Calculated properties

bare rutile GeO2(110), ordered monolayer of the alcohol C18H38O (R-OH → RO* + H*, R = octadecyl, H* on a surface anion), 3.74 molecules per nm², 2 per cell; optB88-vdW on rev-vdW-DF2 geometries (remark: this kind of calculation missed its lab check; sensitive to the slab's thickness; such changes were mostly too negative; protons moved, so the layer isn't quite the equation's product); coating-induced vacuum level shift without band bending -2.29 eV
α-AlF3(01-12) at its fivefold site, ligand transfer F* + GaCl3 → Cl* + GaFCl2, which hands Cl to a top Al atom (originally bonded to 5 F), 1.92 nm² cell; HSE06-D3(BJ)//r²SCAN+rVV10 (remark: not checked against measurements; the ligand ends on another atom); reaction energy from the strongest-bound state located to the separated products 2.56 eV
Al(CH3)2 adsorbed on Al-terminated θ-CuAl2(001) precovered with 1.1 iPr-amd per nm², 1.83 nm² cell, iPr-amd: N,N'-diisopropylacetamidinate; rev-vdW-DF2 (remark: this method missed its lab check on clean surfaces); energy of formation from Al(s), CH4(g) and H2(g) 0.77 eV
monoclinic indium gallium zinc oxide (InGaZnO4) in P2/m, No. 10, Al(Zn)-Li(Zn) associate, Ga and Zn ordered in rows, charge +1, spin 1/2, about C1 symmetry, nucleus: Li with 4 O at 1.92 to 2.04 Å, part of the defect, 2.01 Å from the atom with the most spin; DD-PBE0 on HSE06 geometries; isotropic hyperfine constant a(⁷Li) -3.16 MHz; anisotropic ⁷Li hyperfine constant b (A∥ = a + 2b) 2.63 MHz; nuclear quadrupole coupling constant of lithium-7 -0.14 MHz; atomic spin population (Voronoi partitioning) -0.004 electrons
Ge(110), with one F on each top Ge atom, etch step (*Ge)(*GeF)GeF2 + HF(g) → (*GeF)GeF3 + *GeH (HF breaking the Ge-Ge back bond; once the site has reacted with 1 F2), 1.36 nm² cell; r²SCAN+rVV10 (remark: its k-points omit Γ, so the gap may be too wide); calculated thin-slab bandgap (before the etch step, surface states included) 2.00 eV; calculated band gap of the thin slab with adsorbed products, including surface states 1.97 eV
adsorbed IrCl(CO)3 on IrAl(110) (mixed Al/Ir termination, H precoverage 7.8 nm⁻²), 1.02 nm² cell; rev-vdW-DF2 (remark: a bond is so stretched that an adsorbate may be little more than its pieces; an adsorbed state may be short-lived); largest C-O bond length inside the adsorbate 1.20 Å
bilayer of α-In2Se3-type Al2Se3 (fourfold side down) on α-In2Se3-type Al2Se3 (fourfold side up) in AcBbA BaAcB stacking, sites lettered from the bottom, anions in capitals; LDA (remark: not checked against measurements); vertical separation between the closest atomic planes of neighboring layers 3.226 Å; rigid-layer shear mode frequency 12.6 cm⁻¹; rigid-layer breathing mode frequency 25.5 cm⁻¹
cubic aluminium arsenide (AlAs) in F-43m, No. 216, primary Al recoil, bonded to 4 As, 144-atom cell at 0 K, kicked along [0.27 -0.77 1], 48° from pointing at a bonded neighbour, on a line that passes 1.0 Å from the Al atom 3.9 Å ahead, one trajectory after a recoil of 10.9 eV; r²SCAN molecular dynamics; displacement of the primary knock-on atom from its lattice site at 35.69 fs 2.49 Å; displacement of the primary knock-on atom from its lattice site at 55.44 fs 3.28 Å; displacement of the primary knock-on atom from its lattice site at 83.64 fs 3.93 Å; displacement of the primary knock-on atom from its lattice site at 122.59 fs 4.65 Å; displacement of the primary knock-on atom from its lattice site at 181.03 fs 4.88 Å; displacement of the primary knock-on atom from its lattice site at 273.56 fs 5.05 Å
ordered Hf0.5Zr0.5O2 in Pc, No. 7, Y(Zr)-Va(O) associate, on the O site with 1 Hf + 2 Zr neighbours at a mean 2.11 Å, net spin 0 μB at charge +1 and 1 μB at charge 0; r2SCAN (remark: such barriers missed their lab check, and real ones can be far lower); Marcus electron-capture barrier, q = +1 0.02 eV
HCl-dosed m-WO3(001), initially clean, at an uptake of 1.8 HCl nm⁻², 1.08 nm² cell; r²SCAN+rVV10; mean net atomic charge (Bader) of added H with 1 O neighbours 0.64 e; mean H-O bond length for added hydrogen bonded to 1 O 0.978 Å
amorphous SiO2 with a surface OH density of 4.1 nm⁻², band of the O-H stretch of hydrogen-bonded OH bonded to Si (the 2nd highest in wavenumber of 3 such; one mode per cell) at the reacting site after the step O-H* + SiMe3(NEt2) → O-SiMe2(NEt2)* + CH4, 1.5 nm² cell; PBEsol (remark: not checked against measurements; one small patch, and a learned potential made the glass; the product may have lower forms; rough, from few k-points); infrared band strength per cell, summed over the two in-plane axes 2700 km/mol
rock-salt Al0.67Sc0.33N co-doped with 4.17 at.% Ca and 4.17 at.% Hf (cation basis), stress-free, one quasi-random Al28Sc16Hf2Ca2N48 cell; r2SCAN (remark: the same calculation in r2SCAN+rVV10 missed its lab check); relative energy (wurtzite phase = 0) 132.7 meV per formula unit